* Nb2VSe4(010) (C2/m), 8.6 Å thick layer: GGA-PBEsol (remark: not the ground state) net magnetic moment μ 0.4 μB/atom